Crystal & Symmetry & Theory & Elastic constant (C11) [GPa] & Elastic constant (C12) [GPa] & Elastic constant (C13) [GPa] & Elastic constant (C33) [GPa] & Elastic constant (C44) [GPa] & Elastic constant (C66) [GPa] \\
\hline
RuPd$_2$In$_3$ & P4/mmm & r2SCAN & 201 & 117 & 131 & 172 & 71.0 & 73.2 \\